Calculated properties

1. monoclinic Ga2O3, nitrogen at an interstitial site, charge 0, spin 1/2, about C1 symmetry, nucleus: Ga with 1 N at 1.94 Å and 5 O at 1.95 to 2.15 Å, 1.94 Å from the atom with the most spin: HSE06 (remark: the isotropic part lacks core polarization) smallest-magnitude principal value of the ⁶⁹Ga hyperfine tensor -106 MHz, middle principal value of A(⁶⁹Ga) by magnitude -111 MHz, ⁶⁹Ga principal hyperfine coupling constant (largest in magnitude) -114 MHz
2. wurtzite GaN [P63mc, hexagonal], iron atom occupying a gallium lattice site, charge 0, spin 5/2, about C3v symmetry, nucleus: Ga with 4 N at 1.95 to 1.96 Å, 5.18 Å from the atom with the most spin: HSE06 (remark: the isotropic part lacks core polarization) smallest-magnitude principal value of the ⁶⁹Ga hyperfine tensor -0.54 MHz, middle principal value of A(⁶⁹Ga) by magnitude -0.86 MHz, ⁶⁹Ga principal hyperfine coupling constant (largest in magnitude) -0.86 MHz
3. InGaZnO4 [P2/m], Si on Ga's site next to a vacancy of Zn, Ga and Zn ordered in rows, charge 0, spin 1/2, about C1 symmetry, nucleus: Ga with 4 O at 1.83 to 1.88 Å, 2.45 Å from the atom with the most spin: HSE06 (remark: this charge is never the stable one; the isotropic part lacks core polarization) smallest-magnitude principal value of the ⁶⁹Ga hyperfine tensor -49.3 MHz, middle principal value of A(⁶⁹Ga) by magnitude -51.5 MHz, ⁶⁹Ga principal hyperfine coupling constant (largest in magnitude) -52.7 MHz